Simulation summary

Crystal & Symmetry & System & Functional & Remark & Result \\
\hline
Cd5ZnO6 & C2/m, monoclinic & Si interstitial (Si_i) & r2SCAN & - & ΔV_rel(Si_i) 51.6 Å3; net spin moment change of the simulation cell after inserting one silicon atom 0.00 μ_B \\
Cd4ZnO5 & R3m, rhombohedral & Si interstitial (Si_i) & r2SCAN & - & ΔV_rel(Si_i) 8.4 Å3; net spin moment change of the simulation cell after inserting one silicon atom 0.00 μ_B \\
Ti3Ni7 & C2/m, monoclinic & Si interstitial (Si_i) & r2SCAN & - & ΔV_rel(Si_i) 17.7 Å3; net spin moment change of the simulation cell after inserting one silicon atom 0.00 μ_B \\
La4Pd3Sn & Pmm2 & interstitial Si & r2SCAN & with one Pd atom pushed out of its site & ΔV_rel(Si_i) 21.1 Å3 \\
Hf7SiO16 & P1, triclinic & interstitial Si (Si_i) & r2SCAN & - & ΔV_rel(Si_i) 38.6 Å3; net spin moment change of the simulation cell after inserting one silicon atom 2 μ_B \\
Ti7SiN8 & Fm-3m, cubic & interstitial Si (Si_i) & r2SCAN & - & ΔV_rel(Si_i) 21.4 Å3; net spin moment change of the simulation cell after inserting one silicon atom 0.00 μ_B \\
Zr3GeN2 & P6_3/mmc, hexagonal & Si interstitial (Si_i) & r2SCAN & - & ΔV_rel(Si_i) 13.4 Å3; net spin moment change of the simulation cell after inserting one silicon atom 0.00 μ_B \\
MnNi4 & I4/m, tetragonal & Si interstitial (Si_i) & r2SCAN & - & ΔV_rel(Si_i) 18.4 Å3; net spin moment change of the simulation cell after inserting one silicon atom -1.11 μ_B \\
Fe8Pt & I4/mmm, tetragonal & Si interstitial (Si_i) & r2SCAN & - & ΔV_rel(Si_i) 18.6 Å3; net spin moment change of the simulation cell after inserting one silicon atom 0.05 μ_B \\
LaNi2ZnAl4 & Immm, orthorhombic & Si interstitial (Si_i) & r2SCAN & - & ΔV_rel(Si_i) 24.0 Å3; net spin moment change of the simulation cell after inserting one silicon atom 0.00 μ_B \\
TaMoC & C2/m, monoclinic & Si interstitial (Si_i) & r2SCAN & - & ΔV_rel(Si_i) 16.2 Å3; net spin moment change of the simulation cell after inserting one silicon atom 0.00 μ_B \\